- In-Ga-O in the amorphous phase (In:Ga at. ratio 1:2), O atom (bonded to 2 In and 2 Ga; 3.36 Å from the defect) at interstitial H (charge +1; as a hydroxyl; nearest metals Ga at 2.4 Å, In at 2.6 Å, In at 2.7 Å, In at 2.9 Å and Ga at 3.1 Å): HSE06 on r2SCAN geometries (remark: such values missed their lab check; a learned potential made the glass) ¹⁷O NMR quadrupolar coupling parameter C_Q 5.12 MHz
- extra carbon atom in an interstitial position near the Al2O3/SiC(0001) boundary (4H polytype), a-Al2O3 on 4H-SiC(000-1), C face, interface 2, 4.0 Å into the Al2O3, neighbours 1 Al, 2 O at q = +2, 5 Al at q = -4: HSE06 hybrid DFT (remark: one site in one model; includes a wider rearrangement of the stack; not converged with the cell's size; its depth differs with its charge; this method missed its lab check) effective electron correlation energy, U_eff, of the defect in charge state 0 2.50 eV, effective electron correlation energy, U_eff, of the defect in charge state -1 -1.16 eV, effective electron correlation energy, U_eff, of the defect in charge state -2 0.36 eV